DFT results

With harmonic transition-state theory on rev-vdW-DF2, we obtain for the reaction Co(EtCp)2* → Co(cyclo[C(CHCH3)CHCHCHCH])(EtCp)* + H* on Si-terminated CoSi2(111) precovered with 4.0 CH3 per nm² (1.49 nm² cell) (remark: this method missed its lab check on clean surfaces' barriers; includes a transfer of charge that depends on the cell, and is probably overstated; may be too fast, as any rise to the separated fragments isn't counted) a log10 of the forward rate constant in s⁻¹ (200 °C) of 3.0, a log10 of the forward rate constant in s⁻¹ (300 °C) of 4.7 and a log10 of the forward rate constant in s⁻¹ (400 °C) of 6.0.